Calculated properties

atomic O adsorbed on Ir(211) precovered with 1.8 CH2CHCH2 per nm², 1.09 nm² cell by r2SCAN+rVV10//rev-vdW-DF2 (remark: the same calculation in rev-vdW-DF2 missed its lab check on clean surfaces) => E_f (vs. H2O(g), H2(g)) -0.07 eV, coverage-induced change in adsorption energy from the clean surface (positive if weaker) 0.16 eV
O vacancy near the interface of nitrided SiO2 on 4H-SiC(11-20), 2.6 Å into the amorphous SiO2 from interface 1, at a site bonded to 2 Si, Fermi level at the VBM of 4H-SiC, against O2 molecules by r2SCAN (remark: one site in one model; its rebonding leaves an atom further out short of a bond; not converged with the cell's size; not checked against measurements) => defect formation energy in charge state +2 6.61 eV
NH2NH adsorbed on Rh(100) by rev-vdW-DF2 (remark: this method missed its lab check) => E_f (vs. NH3(g), H2(g)) 0.35 eV
CH3CH(CH2)CH3 on Al/Ru-terminated RuAl(110) by r2SCAN+rVV10//rev-vdW-DF2 (remark: the same calculation in rev-vdW-DF2 missed its lab check; the slab's lower magnetic state isn't used) => E_f (vs. CH4(g), H2(g)) 1.90 eV